First-principles data

AlGaSb2(110)–ScNi2 interface / r²SCAN with HSE06 band edges (remark: this method failed its lab check) / electron barrier 0.27 eV / hole barrier 0.58 eV
film of TiO(20-1) on NaRhO2(10-14) / r²SCAN+rVV10 (remark: this method failed a lab check: work of separation) / work of separation 2.64 J/m²
film of Au(111) on Bi2Ti4O11(201) / r²SCAN+rVV10 / shortest distance across 2.26 Å / interface dipole 0.23 eV
film of TiS3(001) on Ga7Te10(01-12) / r²SCAN+rVV10 / work of separation 0.33 J/m² / shortest distance across 2.40 Å / interface dipole 0.74 eV